First-principles data

SiO2(101) (α-cristobalite, 4.9 NH2/nm²), band of the Si-N stretch of NH2 bonded to Si (mixed with the motion of the slab's own bonds; rock of NH2 bonded to Si; 2 modes per cell) at the reacting site before the step N-H* + HfCl4 → N-HfCl3* + HCl, computational cell 1.6 nm² in area
functional: r2SCAN+rVV10
remark: such values missed their lab check in r2SCAN+rVV10; one of several forms of this termination
harmonic wavenumber of the band's lowest mode: 871 cm-1
harmonic wavenumber of the band's highest mode: 899 cm-1
harmonic wavenumber (as seen by a field normal to the surface): 899 cm-1
harmonic wavenumber (as seen by a field parallel to the surface): 876 cm-1

wurtzite-type GaN with dysprosium substituted on 25% of the cation sites, unstressed, disorder represented by a single Ga36Dy12N48 quasirandom cell
functional: r2SCAN+rVV10
mean Born effective charge of Ga (perpendicular to c): 2.71 e
mean Born effective charge of Ga (along c): 2.78 e
mean Born effective charge of Dy (perpendicular to c): 3.10 e
mean Born effective charge of Dy (along c): 3.42 e
mean Born effective charge of N (perpendicular to c): -2.80 e
mean Born effective charge of N (along c): -2.94 e

free-standing (100)-oriented anatase TiO2 film (I41/amd, 8 cation layers thick), after in-plane lattice relaxation, areas referred to the as-cut slab, bare surfaces
functional: r2SCAN+rVV10
remark: not checked against measurements
mean bond length of O bound to 2 cations (at the surface): 1.83 Å
mean Bader charge of O bound to 2 cations (at the surface): -1.02 e
mean bond length of O bound to 3 cations (at the surface): 1.99 Å
mean Bader charge of O bound to 3 cations (at the surface): -1.24 e

gaseous Ti(OMe)4⁺, doublet, cation of: tetramethoxotitanium
functional: ωB97X-D3(BJ)
Hirshfeld charge on the Ti atom: 0.73 e
least positive Hirshfeld charge on one methoxo ligand: -0.05 e
most positive Hirshfeld charge on one methoxo ligand: 0.36 e
Hirshfeld spin population on the Ti atom: -0.01
lowest Hirshfeld spin population on one methoxo ligand: 0.01
highest Hirshfeld spin population on one methoxo ligand: 0.95

O in place of one Ni atom 4.0 Å below the Ni/Si-terminated NiSi(111) surface, axes b < a < c, O relaxes off the site
functional: rev-vdW-DF2
remark: this method missed its lab check on pure metals; a whole plane shifted sideways, so it may depend on the slab's size
substitution energy (O taken from gaseous H2O minus H2, Ni returned to ferromagnetic solid Ni): 1.95 eV

aqueous cleavage of the Si-O bond of Si(SiH3)3-OH (a cluster model of silicon) by HF2⁻, 3 added explicit waters, c(etchant) = 1 mol/L, along the associative path
functional: ωB97M-V/C-PCM//B3LYP-D4
remark: this method missed its lab check; in ωB97M-V/SMD it lies below a neighboring minimum, so is no barrier from that side
Gibbs energy of the second transition state relative to the separated reactants (Si-O breaks and H transfer, 25 °C): 41.3 kJ/mol

suspended 2-cation-layer-thick membrane cut parallel to the (010) plane of polar orthorhombic HfO2 (Pmn2_1), clean slab, indexed to a 3.4 × 5.1 × 3.8 Å bulk cell
functional: HSE06 on r2SCAN+rVV10 geometries
remark: this method missed its lab check; the k-mesh can miss a band edge
ionisation energy (from the bulk band edge, mean of both faces): 8.57 eV

wurtzite ZnO(0001) film sandwiched between Si-terminated CoSi2(111) electrodes under short-circuit conditions, 8 cation planes thick, fluorite-type CoSi2 strained to fit the film, abrupt single-domain model, planes counted from the interface that the polarization points away from
functional: r2SCAN+rVV10
remark: not checked against measurements; an electrode reconstructed
density of states at the Fermi level in cation plane 7: 0.0033 per eV per cation
density of states at the Fermi level in cation plane 8: 0.027 per eV per cation

Cu in Fm-3m, decohesion at a (111) layer of interstitial hydrogen atoms, Γ_H = 18.09 nm⁻² (1 per primitive 2D cell), cell charge q = 0, cleaved between atomic planes spaced by 2.06 Å
functional: r2SCAN+rVV10 on r2SCAN geometries
remark: not checked against measurements
change in the rigid work of separation per H atom (from the pure crystal's): -0.36 eV
peak traction (in rigid separation, estimated at r2SCAN's peak opening): 17.6 GPa
relative change in the peak traction (from the pure crystal's, estimated at r2SCAN's peak opening): -26.7 %

4H-SiC in P63mc, Co on Si's site, 4H polytype, hexagonal (h) Si site, charge +1, no free-carrier scattering, 1e20 defects/cm³
functional: PBEsol (partly with r2SCAN force constants) + T-matrix and Boltzmann transport
remark: the same calculation in r2SCAN missed its lab check on dopants that give free carriers; the defect's scattering is probably a little low; from a small supercell, whose images affect the defect strongly
mean phonon-defect scattering rate from the force-constant change alone (2 THz): 0.070 ns⁻¹
mean phonon-defect scattering rate from the force-constant change alone (3 THz): 0.35 ns⁻¹
mean phonon-defect scattering rate from the force-constant change alone (4 THz): 1.1 ns⁻¹
mean phonon-defect scattering rate from the force-constant change alone (6 THz): 6.0 ns⁻¹
mean phonon-defect scattering rate from the force-constant change alone (8 THz): 42 ns⁻¹
mean phonon-defect scattering rate from the force-constant change alone (12 THz): 59 ns⁻¹

aluminum–indium neutral-atom pair in isolation, lowest-energy electronic solution found, vs. two non-interacting atoms
functional: scalar-relativistic PBE0
remark: not checked against measurements
interaction energy (1.8 Å apart): 3.788 eV
interaction energy (2 Å apart): 0.888 eV
interaction energy (2.2 Å apart): -0.526 eV
interaction energy (2.4 Å apart): -1.122 eV

polar orthorhombic (Pca21) HfO2 with Lu on 6.25% of the cation sites and compensating vacancies on 1.56% of the O sites, stress-free, one quasi-random Hf30Lu2O63 cell
functional: r2SCAN
remark: not checked against measurements
computed band gap (counting any defect levels): 3.91 eV

gas-phase dissociation Ir(C5Me5)(CO)2⁺ → Ir(CO)2 + C5Me5⁺
functional: ωB97M-V//ωB97X-D3(BJ)
remark: not checked against measurements
dissociation energy at 0 K: 4.26 eV

Ce-doped tetragonal HfO2 (P42/nmc) with 6.25% of the cation sites substituted, -3% biaxial strain relative to the polar phase's (001) plane, lowest-energy orientation for this phase, one Hf30Ce2O64 SQS cell
functional: r2SCAN+rVV10
effective coordination number of Ce: 7.4
mean bond length of Ce: 2.270 Å
effective coordination number of Hf: 6.5
mean bond length of Hf: 2.122 Å
effective coordination number of O: 3.3
mean bond length of O: 2.130 Å

hydroxylated monoclinic ZrO2(-111), with 4.5 bridging OH per nm², reaction Ru(tmm)(CO)3 → Ru(tmm)(CO)2* + CO (Ru(tmm)(CO)3 = tricarbonyl(trimethylenemethane)ruthenium) at a full inhibitor layer of butanethiol (bound by BuSH + OH* → C4H9S* + H2O; 3.0 per nm²), 1.33 nm² cell
functional: r2SCAN+rVV10
remark: not checked against measurements; a spectator ligand has slipped on or left its metal; the separated products may be too high
reaction energy (from the separated reactants to the separated products): 1.39 eV

amorphous multicomponent oxide with In, Ga and Zn cations in a mole ratio of 2:3:1, O atom (bonded to 1 In and 2 Ga at 1.82 to 2.10 Å), pristine structure from quench run 2
functional: r2SCAN
remark: such values missed their lab check; a learned potential made the glass
quadrupole coupling C_Q of ¹⁷O: 4.96 MHz
field-gradient asymmetry η: 0.81

reaction 7/2 [Al(N(CH3)2)3]2(g) + TiF4(g) → Al3Ti(s) + 4 Al(N(CH3)2)2F(g) + 13 CH3NCH2(g) + 13/2 H2(g)
functional: rev-vdW-DF2
remark: this method missed its lab check, putting depositions too far uphill
electronic reaction energy: 24.19 eV
reaction free energy with each gas at 1 bar (200 °C): 6.95 eV
reaction free energy with each gas at 1 bar (300 °C): 3.88 eV
reaction free energy with each gas at 1 bar (400 °C): 0.80 eV

polar orthorhombic (Pca21) ZrO2 with Ba on 9.38% of the cation sites and compensating vacancies on 4.69% of the O sites, stress-free, one quasi-random Zr29Ba3O61 cell, lowest unconstrained path found for polarization reversal in 32 formula units
functional: LDA
remark: not checked against measurements; the polar phase is strongly distorted; the saddle is unconfirmed
switching barrier: 27.5 meV per formula unit

clean Ru(0001), inhibitor layer of 2,2,6,6-tetramethyl-3,5-heptanedione (enol) (bound by Hthd → C11H19O2* + ½ H2), 1.57 nm² of surface per supercell
functional: rev-vdW-DF2//r2SCAN+rVV10
remark: r2SCAN+rVV10 missed its lab check on layers' densities and losses
reaction energy per added molecule (from 0 to 0.6 per nm²): -1.93 eV
reaction energy per added molecule (from 0.6 to 1.3 per nm²): -1.55 eV
reaction energy per added molecule (from 1.3 to 1.9 per nm²): 0.03 eV
reaction energy per added molecule (from 1.9 to 2.5 per nm²): 1.88 eV

Cl substituting for Ni at the coincidence interface of NiAl(110) with two sheets of graphene, one solute atom per 1.04 nm², matched at 9:20 surface cells, rotated by 30°, graphene strained by 0.8% and -1.2%
functional: r2SCAN+rVV10
remark: not checked against measurements; an idealized interface, with no sites tried inside the graphene; the solute relaxes over 1 Å off that site
segregation energy from a substitutional site in bulk NiAl (negative if bound) (most stable site): -4.32 eV

gaseous AlMe2(SiMe3), name: dimethyl(trimethylsilyl)aluminium
functional: ωB97X-D3(BJ)
Al-C distance (center to ligand): 1.962 Å
Al-Si distance: 2.454 Å
C-Al-C angle: 117 degrees
smallest C-Al-Si angle: 121 degrees
largest C-Al-Si angle: 122 degrees

BaRh2P2 in I4/mmm, r2SCAN-optimized geometry
functional: PBEsol + Boltzmann transport with a constant relaxation time
remark: the same calculation in r2SCAN missed its lab check on Hall coefficients for a constant mean free path; a component's sign depends on the scattering that is assumed
ordinary weak-field Hall coefficient at 295 K (negative if electron-like) (field along a): -0.248 ×10⁻¹⁰ m³/C
ordinary weak-field Hall coefficient at 295 K (negative if electron-like) (field along c): 0.454 ×10⁻¹⁰ m³/C
ordinary weak-field Hall coefficient at 295 K (negative if electron-like) (averaged over directions): -0.014 ×10⁻¹⁰ m³/C

(111)-oriented Si with 100% of its top-layer atoms carrying one CH3 apiece, etch step (*Si)3Si(CH3) + HF(g) + HF(g) → (*Si)2SiF(CH3) + *SiH + HF(g) (HF breaking the Si-Si back bond, with a second HF as the proton's relay), simulation box with 1.15 nm² in-plane area
functional: rev-vdW-DF2//r2SCAN+rVV10
remark: r2SCAN+rVV10 missed its lab check on barriers
activation barrier (from the adsorbed state): 1.80 eV
transition-state energy (relative to the separated reactants): 1.34 eV
reverse barrier (from the adsorbed products): 1.46 eV
overall barrier (largest rise from any state to a later one, desorption included): 1.80 eV

Ir adatom on freestanding h-BN (monolayer) with a four-atom pore, made by removing one N and its three neighbours, with each of the 6 rim atoms capped by a single H
functional: r2SCAN+rVV10
remark: not checked against measurements
barrier to pass through the sheet from where it lands: 0.85 eV

amorphous InGaZnO4 of low density (5.53 g/cm³), Ga atom (with a share of the trapped electrons; neighbours O at 1.81, 1.83 and 1.97 Å; nearest metal Ga at 2.46 Å; 2.46 Å from the defect) at interstitial H (charge -1; as a hydroxyl; nearest metals Zn at 2.4 Å, Ga at 2.5 Å, In at 2.5 Å, In at 2.8 Å and Ga at 3.2 Å)
functional: r2SCAN
remark: a learned potential made the glass; metals trap two of the electrons, and in HSE06 such forms are almost never as stable as charge +1; includes a lasting rearrangement of the glass
gain of s electrons in the atom's sphere (relative to the same atom without the defect): 0.11

amorphous In-Ga-Zn oxide (In:Ga:Zn = 4:2:3), In atom (neighbours O at 2.15, 2.16, 2.17, 2.30 and 2.31 Å; H at 1.85 Å; nearest metal Ga at 3.12 Å; 1.85 Å from the defect) at an O vacancy holding two H (charge 0; as two H on metals; the missing O was bonded to 4 In; nearest metals In at 2.1 Å, In at 2.2 Å, In at 2.6 Å, In at 2.6 Å and In at 3.3 Å)
functional: r2SCAN
remark: not checked against measurements; a learned potential made the glass; with the core hole its sign may differ
initial-state In 1s binding-energy shift (relative to its element's mean in the defect-free film): 0.23 eV
initial-state In 1s binding-energy shift (relative to the same atom without the defect): 0.23 eV

the aqueous cleavage of the Ge-Si bond of GeH(SiH3)(OH)-SiH3 (a cluster model of SiGe) by F⁻, 3 further explicit waters, etchant at 1 mol/L, direct path with no adduct
functional: B3LYP-D4/C-PCM
remark: this method missed its lab check; ωB97M-V's barriers for Ge and SiGe are far above those from measured etch rates
Gibbs energy rise at 25 °C (between the two points that set ωB97M-V's barrier): 143.9 kJ/mol

gas-phase DEA reaction NbO2 + e⁻ → NbO + O⁻
functional: r2SCAN-D4//ωB97X-D3(BJ)
remark: not checked against measurements
thermochemical threshold energy at 0 K: 5.15 eV

polar orthorhombic (Pca21) HfO2 with Mn on 3.12% of the cation sites and compensating vacancies on 1.56% of the O sites, stress-free, one quasi-random Hf31MnO63 cell
functional: HSE06 on r2SCAN+rVV10 geometries
remark: not checked against measurements
computed band gap (counting any defect levels): 3.68 eV

Ir(111) slab with a p(2×2) array of O adatoms in threefold fcc positions (¼ monolayer), surface Ir atom (bonded to 9 Ir, and to Si of the adsorbate; 1.2 Å below the adsorbate-free surface's top heavy atom) beside intact adsorbed SiF2, 0.98 nm⁻² coverage
functional: r2SCAN on r2SCAN+rVV10 geometries
remark: a bond of the surface opens
Bader charge of Ir (ground state): -0.57 e
Bader charge of Ir (with the core hole, counting its charge): -0.68 e

SrAg2Si2 in I4/mmm
functional: PBEsol
remark: not checked against measurements
electron-phonon coupling constant λ: 0.233
transport electron-phonon coupling constant λ_tr (along a): 0.247
transport electron-phonon coupling constant λ_tr (along c): 0.226
logarithmic average phonon energy ω_log: 18.6 meV

free-standing InSe monolayer with N at the Se site
functional: r2SCAN+rVV10
most stable charge with Fermi level in mid gap: 0.00 e